Simulation summary

| Compound | Case | Functional | Remark | Ionization potential [eV] |
|---|---|---|---|---|
| Ga2AlSb3S9 | two-dimensional crystal | HSE06 | doubtful | 6.3 |
| Ga3TeSeS | two-dimensional crystal, +3% biaxial strain in its plane | LDA | - | 5.8 |
| barium tin oxide BaSn3O4 | two-dimensional crystal | SCAN | doubtful | 3.1 |
| ordered W0.5Mo0.5S2 | two-dimensional crystal, -2% uniaxial strain in its plane, at right angles to a shortest lattice vector | PBEsol | - | 5.8 |
| antimony oxysulfide | two-dimensional crystal, +2.4% uniaxial strain in its plane, at right angles to a shortest lattice vector | PBEsol | - | 5.4 |
| germanium monosulfide | two-dimensional crystal, on the lattice of GeSe | HSE06 | - | 5.4 |
| GeSb2Se2Te2 | two-dimensional crystal, -0.75% uniaxial strain along a shortest lattice vector | r2SCAN+SOC | doubtful | 6.0 |
| cadmium oxide | two-dimensional crystal, -1.2% biaxial strain in its plane | HSE06 | - | 4.7 |
| zirconium tin sulfide ZrSn3S8 | two-dimensional crystal, -1.5% uniaxial strain in its plane, at right angles to a shortest lattice vector | PBE0@PBE | - | 7.6 |
| GaSe | sheet, +2% biaxial strain in its plane | LDA | - | 5.9 |
| Sb6STe8 | two-dimensional crystal, +2.4% biaxial strain in its plane | PBEsol | - | 5.1 |
| NiPO3 | two-dimensional crystal, on the lattice of TiPO3 | PBEsol | - | 7.1 |
| Mo2W2Se3STe4 | two-dimensional crystal, +1% biaxial strain in its plane | PBE | doubtful | 5.5 |
| germanium selenide | two-dimensional crystal, on the lattice of GeS | HSE06@PBE | - | 3.6 |
| GeBiInTe4 | two-dimensional crystal, +1% biaxial strain in its plane | PBE0 | doubtful | 5.7 |
| MoSe2 | sheet, on the lattice of MoS2 | PBE | - | 5.3 |
| MoW2S4Se2 | two-dimensional crystal, +2% biaxial strain in its plane | RPBE | doubtful | 5.7 |
| Zr2Hf2Se4Te3S | two-dimensional crystal, +2% uniaxial strain along a shortest lattice vector | PBE | - | 5.1 |
| Bi2Se2Te | two-dimensional crystal, -0.8% biaxial strain in its plane | RPBE+D3 | - | 5.8 |
| Ba3ICl5 | two-dimensional crystal, on the lattice of Pb3ICl5 | PBEsol | doubtful | 7.4 |
| Ga6TeSe2S3 | two-dimensional crystal | LDA | doubtful | 6.2 |
| Mo3S4Se2 | two-dimensional crystal | PBE | - | 5.7 |
| ordered GaTe0.5Se0.5 | two-dimensional crystal, +1% uniaxial strain along a shortest lattice vector | PBE | doubtful | 5.6 |
| cadmium indium aluminum selenide CdInAlSe4 | two-dimensional crystal, on the lattice of CdInAlS4 | PBE | doubtful | 4.5 |
| antimony trisulfide | two-dimensional crystal | PBE+D3 | - | 5.9 |
| lead(II) oxide | two-dimensional crystal, on the lattice of SnO | PW91 | - | 4.8 |
| GST124 | two-dimensional crystal, +1% uniaxial strain in its plane, at right angles to a shortest lattice vector, other dimensions held | HSE06@PBE | doubtful | 4.7 |
| In3SbTe6 | two-dimensional crystal | optB86b-vdW | doubtful | 5.3 |
| BiSbSe2Te | two-dimensional crystal | PBEsol | - | 5.6 |
| tungsten dioxide | two-dimensional crystal | HSE03 | - | 6.9 |
| Ge2NBr | two-dimensional crystal, on the lattice of Ge2NI | HSE06@PBE | - | 5.8 |
| GeSb2Se4 | sheet, -2% uniaxial strain in its plane, at right angles to a shortest lattice vector | HSEsol | doubtful | 5.0 |